| formula | symmetry | case | theory | remark | result |
|---|---|---|---|---|---|
| monoclinic ZrO2 | No. 14 | vacancy on the Zr sublattice next to Ti on the Zr site | PBE0 | the host may rearrange around Ti_Zr–v_Zr(0); Ti_Zr–v_Zr can rearrange into a lower defect; the host may rearrange around v_Zr(0); v_Zr can rearrange into a lower defect | binding energy (positive if they attract) (Ti_Zr(0) + v_Zr(0) → Ti_Zr–v_Zr(0)) 0.44 eV |
| Pt2Te | No. 63 | - | r2SCAN+rVV10 | - | nearest neighbours (Pt–Te) 2.59 Å |
| CaPdBN | P4/nmm | neutral B vacancy, B-rich | r2SCAN meta-GGA | - | unrelaxed formation energy 3.50 eV; change of net moment 0.0 μB |
| ZrVGe(001) | No. 139 | Zr termination above Ge | r2SCAN meta-GGA | - | work function 2.95 eV |
| HfTiO4 | No. 88 | Al on the Ti site | r2SCAN with HSE06 band edges | - | zero phonon line (electron capture at charge 0) 4.14 eV; relaxation energy (electron capture at charge 0) 1.32 eV; mean phonon energy (electron capture at charge 0) 49 meV; classical barrier to nonradiative capture (electron capture at charge 0) 1.51 eV; emission peak if radiative (electron capture at charge 0) 2.82 eV; emission width at 300 K (electron capture at charge 0) 0.70 eV |
| NiV2S4(40-1) | No. 12 | S termination above V | r2SCAN meta-GGA | - | outer atoms move out from slab middle (S) 0.01 Å |
| CuPt-ordered Ga2AsP | - | Mg on the Ga site, position 3a, x/a = 0, y/b = 0, z/c = 0.5 | HSE06 hybrid DFT | - | transition level above valence band (0/-1) 0.04 eV; transition level below conduction band (0/-1) 1.81 eV |
| HoRu2SiC(100) | No. 63 | HoRu2SiC termination above HoRu2SiC | r2SCAN meta-GGA | - | outer atoms move out from slab middle (Ho) -0.32 Å; outer atoms move out from slab middle (Ru) -0.01 Å; outer atoms move out from slab middle (Si) 0.00 Å; outer atoms move out from slab middle (C) 0.02 Å |
| Y2Cu(SO4)2(TeO3)2 | P-1 | - | r2SCAN meta-GGA | - | energy above hull 0.0 meV/atom; cohesive energy 4.95 eV/atom; density 4.65 g/cm³; formation energy with spin-orbit coupling -1.979 eV/atom |
| Bi2SeS2(011) | No. 71 | S termination above Bi | r2SCAN+rVV10 | - | tensile surface stress averaged over directions 0.5 N/m |
| CuBSeS(110) | No. 24 | Se termination above CuB, from the bulk band edges | HSE06 hybrid DFT | - | ionization potential 5.68 eV |
| Mg6SeS5 | No. 12 | N on the Se site, under the most favorable growth conditions for the defect | r2SCAN with HSE06 band edges | further charges may be stable | formation energy with Fermi level in mid gap 1.09 eV |
| 4H-SnS2 | P63mc | S vacancy, site 2a at 0 0 0.12, in the growth that favours it most | r2SCAN+rVV10 with HSE06 band edges | further charges may be stable | formation energy with Fermi level in mid gap 1.14 eV |
| Ge2AsS2(401) | No. 12 | S termination above Ge, S, As, Ge, S and Ge | r2SCAN+rVV10 | - | tensile surface stress averaged over directions -0.2 N/m |
| Bi2P4O13(20-1) | No. 15 | O termination above O and 2 O | r2SCAN meta-GGA | - | surface energy 0.66 J/m² |
| beta-Ga2O3 | No. 12 | H interstitial next to Zr on the Ga site | PBE0 | - | binding energy (positive if they attract) (Zr_Ga(+1) + H_i(+1) → Zr_Ga–H_i(+2)) -0.42 eV |
| CsDyS4 | P4/nbm | Br on S's site | r2SCAN+rVV10 with HSE06 band edges | - | zero phonon line (electron capture at charge 0) 1.25 eV; relaxation energy (electron capture at charge 0) 0.40 eV; mean phonon energy (electron capture at charge 0) 29 meV; lower bound on the Huang Rhys factor (electron capture at charge 0) 13.7; classical barrier to nonradiative capture (electron capture at charge 0) 0.45 eV; emission peak if radiative (electron capture at charge 0) 0.85 eV |
| Ba3InSe4Br | No. 140 | vacancy on the Ba sublattice, lattice site 8h, frac. coords 0.15 0.65 0, in the growth limit where the defect forms most readily | r2SCAN+rVV10 with HSE06 band edges | further charges may be stable | formation energy with Fermi level in mid gap -0.17 eV |
| Mg2Al2S5 | No. 164 | antisite Mg on the Al sublattice | r2SCAN+rVV10 with HSE06 band edges | further charges may be stable | emission width at 300 K (electron capture at charge 0) 0.45 eV |
| tetragonal rutile SnO2 | - | vacancy on the Sn sublattice next to Sb on the Sn site | HSE06 hybrid DFT | the host may rearrange around Sb_Sn–v_Sn(0); Sb_Sn–v_Sn can rearrange into a lower defect; the host may rearrange around v_Sn(-1); v_Sn can rearrange into a lower defect | binding energy (positive if they attract) (Sb_Sn(+1) + v_Sn(-1) → Sb_Sn–v_Sn(0)) 1.12 eV |
| MnNi3Al2(01-12) | No. 164 | MnNi3Al2 termination above MnNi3Al2 | r2SCAN meta-GGA | - | surface energy 1.87 J/m² |
| ZnAl2Se4 | No. 82 | Si on the Al site, 2c (0, 0.5, 0.25) | r2SCAN with HSE06 band edges | - | unpaired electrons (charge +1) 0.00; unpaired electrons (charge 0) 1; unpaired electrons (charge -1) 0.00 |
| quartz (SiO2) | No. 154 | F on the O site | DD-RSH-CAM | further charges may be stable | transition level above valence band (+1/-1) 7.47 eV; transition level below conduction band (+1/-1) 3.48 eV |
| zinc-blende HgSe | F-43m | (100) surface, ending in half a plane of Hg over Se | r2SCAN+rVV10 | - | outer atoms move out from slab middle (Hg) -1.32 Å |